Simulation summary

| crystal | symmetry | system | theory | work function [eV] |
|---|---|---|---|---|
| L10 MnPd | P4/mmm | (211) surface | r2SCAN | 4.21 |